Relaxed structures from a DFT study of interstitial H in amorphous In-Si-Zn oxide (In:Si:Zn = 3:1:2)

They can include metastable forms and reference structures, such as a clean host or a free molecule. Learned potentials proposed many of the starting structures, and made any amorphous part.

A periodic cell (HIn30O85Si10Zn20, charge -1), relaxed in r2SCAN:
146
Lattice="12.1885 0 0 0 12.1885 0 0 0 12.1885" pbc="T T T"
O 2.476 11.12 0.049
O 12.143 1.36 0.136
O 6.446 5.837 0.117
O 5.004 3.431 0.18
In 3.278 9.149 0.231
Si 3.352 0.26 0.277
H 8.125 1.781 0.308
O 7.178 1.732 0.542
O 3.795 6.91 0.462
O 7.166 11.06 1.047
O 2.365 3.79 1.188
In 1.999 6.013 1.183
O 10.333 6.785 1.211
O 1.482 8.2 1.246
O 11.266 3.366 1.259
Zn 9.181 11.09 1.268
Zn 1.018 2.376 1.409
O 6.925 7.984 1.497
In 11.567 8.743 1.485
O 11.928 10.959 1.509
O 3.51 0.81 1.829
In 5.317 6.636 1.868
In 9.728 4.512 1.961
Zn 6.796 0.639 2.1
In 4.202 2.938 2.187
O 4.016 9.783 2.207
Zn 8.662 7.544 2.266
O 9.617 9.341 2.276
In 6.126 9.796 2.304
O 8.868 0.361 2.574
O 0.824 0.999 2.786
Si 0.373 11.619 2.849
O 5.152 4.871 2.931
O 5.861 2.067 3.04
O 8.579 2.994 3.033
O 8.35 5.685 3.019
O 1.546 5.831 3.188
In 2.194 8.691 3.166
O 1.715 10.777 3.239
O 3.767 7.204 3.291
In 3.683 11.584 3.45
Si 9.105 1.54 3.611
O 11.981 8.276 3.603
O 5.795 11.478 3.649
In 6.795 3.846 3.733
O 10.928 4.71 3.929
O 10.641 1.936 3.983
O 3.212 3.226 4.032
O 6.29 8.545 4.072
O 11.488 11.364 4.069
Zn 1.796 1.896 4.194
In 10.247 9.608 4.3
In 3.359 5.294 4.467
In 0.28 6.453 4.701
O 8.814 7.857 4.711
Si 11.136 3.272 4.75
Zn 4.607 8.076 4.863
O 8.123 10.237 4.884
O 3.036 0.641 5.021
O 8.332 1.179 5.024
In 9.266 5.821 4.955
O 3.13 9.385 5.007
O 0.485 2.998 5.109
Si 7.5 8.756 5.139
O 5.886 3.26 5.532
In 6.833 11.877 5.488
Zn 4.387 2.068 5.629
O 7.675 4.878 5.733
O 4.548 6.462 5.826
O 1.721 5.466 5.947
Zn 11.96 11.471 5.95
O 10.197 3.494 6.062
O 10.878 6.401 6.205
O 1.031 8.139 6.153
O 10.72 9.856 6.337
Si 2.183 9.295 6.352
O 5.182 0.392 6.618
O 6.849 8.436 6.604
O 1.455 10.741 6.628
Si 6.813 3.88 6.72
Zn 2.891 0.075 6.905
In 9.223 1.772 6.914
O 3.535 3.366 6.866
In 1.52 3.48 6.888
O 10.862 0.443 7.022
O 7.786 11.398 7.39
O 7.524 2.692 7.523
Zn 10.691 4.85 7.515
Zn 2.142 6.714 7.46
In 11.358 8.143 7.465
O 1.503 1.458 7.64
O 3.129 8.787 7.553
In 5.41 6.766 7.658
Zn 9.749 11.036 7.673
O 6.027 4.762 7.831
O 12.12 3.76 8.163
Zn 5.824 0.252 8.436
In 7.292 9.52 8.425
Zn 11.797 1.546 8.538
O 9.433 8.424 8.486
O 3.598 6.156 8.576
O 0.514 6.666 8.615
In 4.227 3.95 8.711
O 9.281 5.094 8.766
Zn 0.987 10.912 8.831
O 2.872 11.539 8.795
O 9.815 1.994 8.954
O 12.063 9.385 9.04
Zn 8.577 6.783 9.107
O 5.527 10.499 9.12
O 6.672 7.46 9.207
Zn 3.723 9.788 9.161
O 4.632 1.89 9.387
In 2.408 1.278 9.601
O 2.304 3.526 9.78
O 0.368 0.219 9.897
In 0.495 4.817 9.925
In 9.253 0.276 10.098
O 7.122 0.391 10.056
In 9.114 3.617 10.21
In 10.018 9.518 10.328
In 0.68 7.86 10.418
O 2.732 8.563 10.439
O 4.701 5.03 10.507
Zn 3.478 6.623 10.544
O 7.851 9.625 10.53
O 6.99 3.711 10.664
O 11.403 3.421 10.76
O 11.295 6.278 10.878
In 5.94 1.812 11.066
O 8.933 7.325 11.131
In 6.311 10.904 11.213
O 1.688 5.983 11.265
In 6.869 7.825 11.433
Si 5.887 4.568 11.5
Zn 3.046 3.54 11.565
O 11.575 8.977 11.625
O 2.694 1.525 11.676
O 9.558 1.972 11.669
O 10.017 11.262 11.689
Si 10.015 6.319 11.833
O 5.296 9.163 11.794
Zn 12.044 11.694 11.784
O 4.862 0.109 11.867
Si 11.061 2.51 12.049
O 9.298 4.865 12.047

A periodic cell (HIn30O85Si10Zn20, charge -1), relaxed in HSE06:
146
Lattice="12.1885 0 0 0 12.1885 0 0 0 12.1885" pbc="T T T"
O 12.131 1.391 0.147
O 6.43 5.837 0.106
O 2.526 11.105 0.055
O 5.008 3.426 0.176
In 3.289 9.14 0.221
Si 3.378 0.255 0.267
H 8.119 1.789 0.268
O 7.175 1.69 0.479
O 3.782 6.911 0.477
O 7.149 11.041 1.049
O 2.365 3.799 1.186
In 1.994 6.018 1.186
O 10.331 6.788 1.207
O 11.263 3.389 1.262
O 1.487 8.211 1.264
Zn 9.159 11.088 1.281
Zn 1.007 2.387 1.422
O 6.909 7.977 1.51
In 11.574 8.752 1.487
O 11.981 10.953 1.506
O 3.545 0.812 1.813
In 5.314 6.626 1.857
In 9.732 4.524 1.969
Zn 6.802 0.653 2.07
In 4.213 2.958 2.185
O 4.026 9.784 2.206
Zn 8.664 7.55 2.257
O 9.627 9.35 2.273
In 6.123 9.792 2.315
O 8.859 0.386 2.572
O 0.857 0.992 2.798
O 5.177 4.873 2.919
Si 0.404 11.612 2.853
O 5.874 2.085 3.009
O 8.583 3.009 3.048
O 8.373 5.688 3.026
In 2.256 8.701 3.142
O 1.559 5.883 3.193
O 3.802 7.202 3.296
O 1.747 10.78 3.257
In 3.699 11.614 3.434
Si 9.113 1.555 3.612
O 11.934 8.263 3.597
O 5.793 11.48 3.641
In 6.793 3.841 3.729
O 10.939 4.72 3.935
O 10.649 1.953 3.974
O 3.213 3.262 4.007
O 6.29 8.578 4.09
O 11.502 11.344 4.052
Zn 1.828 1.914 4.202
In 10.261 9.584 4.293
In 3.354 5.31 4.466
Si 11.149 3.284 4.745
In 0.282 6.478 4.706
O 8.811 7.857 4.698
Zn 4.621 8.067 4.881
O 8.139 10.234 4.879
O 3.065 0.648 5.034
O 8.363 1.176 5.03
In 9.266 5.828 4.953
O 3.1 9.335 5.018
O 0.492 2.999 5.112
Si 7.511 8.759 5.143
O 5.886 3.277 5.521
In 6.872 11.872 5.45
Zn 4.423 2.044 5.705
O 7.69 4.875 5.737
O 4.548 6.454 5.839
O 1.722 5.482 5.944
Zn 11.91 11.462 5.942
O 10.218 3.501 6.059
O 0.975 8.144 6.148
O 10.868 6.412 6.2
Si 2.135 9.284 6.343
O 10.691 9.849 6.335
O 5.279 0.405 6.594
O 6.872 8.414 6.601
O 1.419 10.734 6.603
Si 6.82 3.876 6.709
Zn 2.777 0.079 6.893
In 9.251 1.808 6.912
O 3.512 3.349 6.886
In 1.508 3.497 6.891
O 10.84 0.447 7.028
O 7.752 11.326 7.389
O 7.536 2.685 7.493
Zn 10.693 4.869 7.519
Zn 2.138 6.728 7.475
In 11.345 8.152 7.474
O 3.055 8.778 7.559
O 1.478 1.48 7.66
In 5.423 6.724 7.663
Zn 9.726 11.037 7.68
O 6.022 4.733 7.827
O 12.129 3.794 8.167
Zn 5.974 0.123 8.362
In 7.295 9.459 8.438
O 9.44 8.416 8.509
Zn 11.788 1.543 8.561
O 3.607 6.154 8.577
O 0.508 6.677 8.626
In 4.205 3.957 8.72
O 9.278 5.079 8.772
O 2.85 11.544 8.774
Zn 0.971 10.917 8.862
O 9.806 1.996 8.964
O 12.057 9.383 9.047
Zn 8.593 6.773 9.139
Zn 3.705 9.789 9.14
O 5.532 10.445 9.118
O 6.672 7.435 9.202
O 4.582 1.947 9.418
In 2.424 1.288 9.597
O 2.281 3.543 9.797
O 0.374 0.232 9.915
In 0.491 4.826 9.938
O 7.121 0.368 10.038
In 9.252 0.27 10.095
In 9.117 3.622 10.22
In 10.018 9.555 10.325
In 0.66 7.862 10.422
O 2.712 8.563 10.446
O 4.694 5.029 10.511
Zn 3.455 6.615 10.548
O 7.847 9.604 10.539
O 6.989 3.711 10.665
O 11.397 3.436 10.764
O 11.273 6.274 10.868
In 5.936 1.808 11.017
O 8.904 7.294 11.144
In 6.31 10.889 11.21
O 1.659 6.006 11.282
In 6.865 7.817 11.439
Si 5.88 4.561 11.496
Zn 3.057 3.51 11.568
O 11.537 8.947 11.627
O 2.69 1.503 11.673
O 9.557 1.991 11.669
O 10.007 11.28 11.71
O 4.878 0.111 11.837
Si 10.008 6.316 11.838
O 5.298 9.148 11.782
Zn 12.011 11.734 11.801
Si 11.051 2.536 12.054
O 9.303 4.858 12.063

A periodic cell (In30O85Si10Zn20), relaxed in r2SCAN:
145
Lattice="12.1885 0 0 0 12.1885 0 0 0 12.1885" pbc="T T T"
O 7.284 1 0.008
O 6.412 5.872 0.025
O 2.354 11.172 0.092
O 12.112 1.454 0.172
In 3.284 9.219 0.232
Si 3.279 0.292 0.268
O 5.304 3.315 0.309
O 3.8 6.937 0.444
O 2.489 3.827 1.161
In 2 6.012 1.201
O 10.398 6.878 1.213
O 1.501 8.201 1.232
O 7.24 10.924 1.157
O 11.495 3.639 1.26
Zn 9.249 11.063 1.305
Zn 1.187 2.342 1.351
O 6.897 7.963 1.521
In 11.617 8.75 1.482
O 11.811 11.033 1.529
O 3.511 0.82 1.821
In 5.314 6.595 1.849
Zn 6.989 0.735 1.864
In 9.776 4.497 1.957
In 4.28 2.912 2.172
Zn 8.658 7.547 2.24
O 3.976 9.779 2.208
O 9.644 9.326 2.255
In 6.082 9.783 2.368
O 8.917 0.378 2.559
O 0.839 1.021 2.774
O 6.02 2.029 2.893
Si 0.341 11.657 2.854
O 5.195 4.853 2.952
O 8.397 5.686 2.978
O 8.64 2.99 3.055
O 1.567 5.832 3.219
In 2.199 8.668 3.165
O 1.666 10.764 3.196
O 3.797 7.188 3.295
In 3.619 11.586 3.469
Si 9.137 1.521 3.644
O 12.026 8.24 3.578
In 6.837 3.816 3.722
O 5.685 11.397 3.74
O 10.674 1.904 4.01
O 3.27 3.202 4.011
O 10.901 4.685 4.03
O 6.304 8.565 4.137
O 11.477 11.388 4.096
Zn 1.779 1.955 4.186
In 10.343 9.53 4.22
In 3.364 5.274 4.489
In 0.291 6.417 4.748
O 8.828 7.87 4.68
Si 11.113 3.229 4.827
In 9.257 5.84 4.93
Zn 4.6 8.081 4.869
O 2.952 0.649 5.042
O 3.1 9.386 5.004
O 8.179 10.248 4.994
O 8.359 1.142 5.052
O 0.48 3.01 5.151
Si 7.532 8.758 5.178
In 6.785 11.916 5.438
O 5.901 3.216 5.514
Zn 4.343 2.07 5.655
O 7.663 4.884 5.703
O 4.462 6.511 5.9
O 1.742 5.463 5.998
Zn 11.938 11.503 5.973
O 10.167 3.351 6.146
O 0.997 8.129 6.119
O 10.845 6.41 6.233
O 10.816 9.728 6.226
Si 2.135 9.284 6.334
O 5.168 0.424 6.563
O 1.401 10.723 6.632
Si 6.81 3.88 6.698
O 6.919 8.399 6.654
Zn 2.73 0.105 6.897
O 3.462 3.347 6.862
In 1.442 3.476 6.969
Zn 9.474 10.787 6.993
In 9.141 1.645 7.084
O 10.71 0.247 7.154
O 7.769 11.403 7.386
Zn 10.567 4.822 7.474
Zn 2.253 6.734 7.472
In 11.402 8.119 7.505
O 7.541 2.751 7.554
O 3.049 8.772 7.56
O 1.316 1.444 7.681
In 5.472 6.79 7.667
O 5.992 4.764 7.791
O 12.031 3.858 8.175
Zn 5.63 0.218 8.392
O 9.412 8.613 8.497
In 7.193 9.582 8.476
O 0.601 6.767 8.629
Zn 11.652 1.413 8.68
In 4.185 3.98 8.683
O 3.693 6.193 8.678
O 9.255 5.203 8.796
O 2.823 11.581 8.769
Zn 0.964 10.91 8.86
Zn 8.596 6.912 9.114
O 11.965 9.446 9.068
O 5.433 10.487 9.087
O 9.717 1.878 9.188
Zn 3.661 9.801 9.151
O 4.5 1.919 9.335
O 6.686 7.499 9.261
In 2.331 1.317 9.61
O 2.223 3.558 9.698
O 6.99 0.388 9.783
In 0.475 4.915 9.881
O 0.367 0.195 9.972
In 9.153 3.752 10.273
In 0.694 7.938 10.448
In 9.983 9.497 10.418
O 2.718 8.616 10.463
O 7.854 9.771 10.51
O 7.005 3.715 10.611
Zn 3.488 6.625 10.61
O 4.55 4.797 10.666
In 8.848 0.728 10.807
O 11.417 3.522 10.753
O 11.269 6.419 10.83
In 5.85 1.805 10.945
O 8.954 7.495 11.179
O 1.672 6 11.283
In 6.361 11.05 11.317
Zn 3.007 3.647 11.492
Si 5.918 4.508 11.53
In 6.845 7.907 11.465
O 11.619 9.113 11.649
O 9.982 11.348 11.57
O 4.714 0.094 11.736
O 2.628 1.602 11.708
O 5.312 9.27 11.804
Zn 12.063 11.753 11.819
Si 10.035 6.446 11.851
O 9.578 2.351 11.984
Si 11.155 2.714 12.128
O 9.287 5.021 12.065
